* Zr₃Fe₂Cu (101) (P4/mmm, no. 123), 8.9 Å thick layer: mBEEF workfunction 3.7 eV
* Ca4Pt3 (R-3m), neutral Pt interstitial, 28-atom cell: HSE06 density of electronic states g(E) within roughly 0.4 eV on either side of the Fermi level 0.264 states/eV per atom
* YMnPdSi2 (I-4m2), (100) surface, 4.0 Å film: HSE06 (remark: doubtful) degree of spin polarisation around EF 44.33 %
* Ti₃InAl₂ (P4/mmm, no. 123), substitutional Mo impurity at the Ti site (next to 8 Al and 4 Ti), 1-in-12 replacement: r2SCAN ΔE_sub 0.4 eV
* SrRuSi₂ (100) (P2₁/m, no. 11), 9.0 Å thick layer: r2SCAN+rVV10 density of electronic states g(E) within roughly 0.2 eV on either side of the Fermi level 0.385 states/eV per atom
* MgTiTa (110) (P4/nmm, no. 129), 9.2 Å thick layer: r2SCAN workfunction 4.2 eV
* Bi₂AsS₂ (010) (C2/m, no. 12), 8.1 Å thick layer: HSE06 mean nearest-neighbor separation 2.559 Å, height difference between the highest and lowest nuclei in the film 7.080 Å, shortest nearest-neighbor distance 2.413 Å
* CaMgP2TeSe5 (P1): rev-vdW-DF2 E_mix (ref. CaMgP₂Se₆ and CaMgP₂Te₆, both R3) 6.184 meV/atom
* Au₃Sn₂Sb (010) (C2/c, no. 15), 8.5 Å thick layer: r2SCAN density of electronic states g(E) within roughly 0.2 eV on either side of the Fermi level 0.443 states/eV per atom
* Co₄Ni (001) (Immm, no. 71), 12.2 Å thick layer: PBEsol+DMFT largest local d moment surviving at long times in the paramagnet 1.302 μ_B, max. instantaneous d moment 1.783 μ_B, quasiparticle mass enhancement factor m*/mb 2.568
* Ir2CoAl (P3m1), (11-20) surface, 5.4 Å film: r2SCAN (remark: doubtful) workfunction 4.7 eV
* MgSc2Au4In (R-3m), (11-20) surface, 11.7 Å film: HSE06 (remark: doubtful: it includes the strain energy of another functional's geometry) surface energy γ 1.1 J m-2